rock-salt magnesium oxide, P_i; r²SCAN (remark: the guest may have taken a host atom's site; this charge state isn't settled); dNN(P–Mg) at q = -3 2.27 Å